Calculated properties

formula & symmetry & case & method & remark & result \\
\hline
CHC(O)CCHCO(ads) → CHCC(CH)O(ads) + CO(ads) on Ir(100) & - & - & rev-vdW-DF2 & this method missed its lab check & forward barrier E_a,fwd, referenced to the adsorbed reactant 0.24 eV \\
boron in place of an ruthenium atom in amorphous Ru50Zr50 & - & mean of the per-site values & r2SCAN & this method missed its lab check; a learned potential made the glass; only 1 site gave a value; sites were chosen for an easy hop of the host's atom & activation energy offset from ruthenium self-diffusion by vacancy hopping (migration energy difference minus vacancy binding energy) 0.52 eV \\
amorphous SrTiO3 & - & reaction Sr-O + NH3 → Sr-NH2 + H-O of one molecule with one Sr-O bond, at one 2.79 Å bond picked as typical, with the attacked Sr bonded to 8 O, and the leaving O to 3 Ti and 2 Sr at angles of 75°, 83°, 88° and 161° to the bond, in the product & r2SCAN+rVV10 & a learned potential made the glass; other bonds change too; the attacked bond doesn't fully break & Sr–O distance (attacked atom to leaving atom) 2.91 angstrom; distance of the molecule's nitrogen atom from the attacked strontium atom 3.08 angstrom; N–H distance (N from the molecule, H the transferred atom) 3.72 angstrom; distance between the leaving O and the transferred H 1.00 angstrom \\
amorphous InGaZnO_x (In/Ga/Zn molar ratio 2/3/1) & - & O atom (bonded to 1 In and 2 Ga; 3.82 Å from the defect) at an O vacancy (charge +2; the missing O was bonded to 1 In and 2 Ga; nearest metals In at 2.0 Å, Ga at 2.3 Å, Ga at 2.5 Å, Ga at 3.5 Å and Ga at 3.7 Å) & r2SCAN & such values missed their lab check; a learned potential made the glass; includes a lasting rearrangement of the glass & C_Q (e²qQ/h) of ¹⁷O 4.75 MHz; electric field gradient asymmetry parameter 0.23 \\
reaction W((CH3)3CN)2(N(CH3)2)2(g) + 5/2 SiH3Cl(g) → WSi2(s) + 2 CH3C(CH2)CH3(g) + 2 CH3NCH2(g) + 1/2 SiCl2(g) + 2 H2(g) + 3/2 HCl(g) + 2 NH3(g) & - & - & ωB97M-V with measured sublimation enthalpies and rev-vdW-DF2's formation energy of the solid & this method missed its lab check & ΔH_298K for the reaction 2.22 eV \\
a-InZnO (In:Zn = 1:5) & - & Zn atom (bonded to 3 O; to 4 O without the defect; 2.43 Å from the defect) at interstitial H (charge -1; as a hydroxyl; nearest metals Zn at 2.4 Å, Zn at 2.4 Å, Zn at 2.4 Å, Zn at 2.6 Å and Zn at 2.7 Å) & LAK on r2SCAN geometries & such values missed their lab check; a learned potential made the glass; metals trap two of the electrons, and in HSE06 such forms are almost never as stable as charge +1; includes a lasting rearrangement of the glass & QCC C_Q for Zn-67 24.2 MHz \\
Si–O bond cleavage in SiF3-OSi(OH)3 (a cluster model of SiO2) by F⁻ in aqueous solution & - & 1 M etchant, 2 more waters treated explicitly, associative channel & DLPNO-CCSD(T)/CBS//B3LYP-D4 plus ωB97M-V/SMD solvation & this method missed its lab check & free energy of the pre-reaction complex with respect to the isolated reactants at 25 °C 2.6 kJ mol⁻¹; Gibbs free energy of the first intermediate (adduct) relative to the separated reactants at 25 °C -50.0 kJ mol⁻¹; ΔG of TS2 vs. separated reactants (Si–O formation, 25 °C) -26.0 kJ mol⁻¹; Gibbs free energy of the second intermediate (adduct) relative to the separated reactants at 25 °C -34.5 kJ mol⁻¹; Gibbs free energy change at 25 °C from the separated reactants to the third transition state (2 H transfers) 9.6 kJ mol⁻¹; Gibbs free energy change for forming the third intermediate (adduct) from the isolated reactants at 25 °C -13.6 kJ mol⁻¹ \\
a-InGaO (In:Ga = 1:1) & - & O atom (bonded to 1 In and 2 Ga; 3.46 Å from the defect) at an O vacancy (charge +2; the missing O was bonded to 1 In and 2 Ga; nearest metals Ga at 1.9 Å, Ga at 2.1 Å, In at 2.4 Å, In at 3.4 Å and In at 3.6 Å) & LAK on r2SCAN geometries & such values missed their lab check; a learned potential made the glass & C_Q (e²qQ/h) of ¹⁷O 4.18 MHz \\
HfO2/SiO2/Si(001) & - & Si atom (bonded to 3 O at 1.61 to 1.62 Å and 1 Si at 2.31 Å; bonded to the added O; 0.2 Å into the Si from the Si/SiO2 interface at the channel's upper face) at interstitial O (charge 0; 0.8 Å into the Si from the Si/SiO2 interface at the channel's upper face) in a stack & r2SCAN ΔSCF on HSE06 geometries & atoms' shifts narrowly missed their lab check; one small model of the interface; the frozen core made Si's shifts 12% too large in test molecules & Si 2p binding energy minus its mean over interior atoms of the silicon without the defect 2.32 eV \\
rock-salt MgO & - & lithium substituting for magnesium paired with an oxygen vacancy (Li(Mg)–V(O)), charge 0, spin 1/2, about C4v symmetry, nucleus: O with 5 Mg at 2.06 to 2.10 Å and 1 Li at 2.15 Å, 4.78 Å from the atom with the most spin, mean of 4 alike & r2SCAN on HSE06 geometries & in a test radical the isotropic part was over 25% off the all-electron value & isotropic ¹⁷O HFCC -11.2 MHz; ¹⁷O dipolar hyperfine coupling T (A∥ = a_iso + 2T) -2.54 MHz \\
S_Se–V_Se complex with both defects in the same Se plane of free-standing monolayer 2H-WSe2 & - & - & HSE06 & such sites, shapes and spins missed their lab check & overall spin moment when the charge is 0 0.0 Bohr magnetons; separation between the S atom and its closest neighbour, W, for q = 0 2.38 angstrom; Bader charge of the S atom in charge state 0 -0.81 e; overall spin moment when the charge is -1 1 Bohr magnetons; separation between the S atom and its closest neighbour, W, for q = -1 2.38 angstrom; Bader charge of the S atom in charge state -1 -0.81 e \\
h-BN-like ZnO with 8.33% Ca substitution on the cation sublattice, layers constrained to be planar & - & lattice-matched in plane to wurtzite (0001), biaxially strained by 0%, one SQS supercell (Zn44Ca4O48) & r2SCAN & not checked against measurements & lattice parameter a 3.281 angstrom; c-axis lattice constant 4.912 angstrom \\
Si2 V1 & P6222, No. 180 & antisite mixing between the sublattices, long-range order 0.50, with 1 for full order and 0 for random, initialized ferromagnetically, frozen ions, averaged over directions, 1/ρ = 1/ρ↑ + 1/ρ↓ & LDA + Kubo-Greenwood on PBEsol geometries & not checked against measurements; spin mixing could raise it; the host has few or slow carriers, so it may be off severalfold; the lattice partly rebuilt itself on relaxing; a cell changed shape, which a film might not allow & residual electrical resistivity 195 micro-ohm cm \\
Ru(0001), with a quarter layer of O in hcp hollows (2×2) & - & C atom (bonded to H and 2 C, and to Ru of the surface; one of 4 alike) of intact adsorbed benzaldehyde, coverage 0.99 per nm² & RPBE ΔSCF on r2SCAN+rVV10 geometries & not checked against measurements; a bond of the surface opens & core-level C 1s binding-energy shift (relative to C bonded to H and 2 C in gaseous benzaldehyde, a mean over 4 such atoms, after adding the adsorbate-free surface's work function) -1.63 eV \\
reaction ZrBr4* + Si* → ZrBr3* + SiBr* on Si-terminated ZrSi2(021) (axes c < a < b) & - & - & RPBE//rev-vdW-DF2 & this method puts whole depositions too far uphill & reaction energy relative to isolated adsorbed species, without coadsorbate interactions -0.54 eV \\
monoclinic Ga2O3 & - & zinc substituting for gallium (Zn(Ga)), Ga site with 4 O ligands, mean bond length 1.84 Å, net spin moment 1 μB when the charge is 0 and 0 μB when it is -1, metastable geometry at charge -1 & DD-r2SCAN & the host also self-traps holes; such values missed their lab check & vertical emission energy for radiative capture of a hole by the defect in charge state -1 0.59 eV; optical ionization energy (vertical) for hole detrapping from charge 0 3.26 eV \\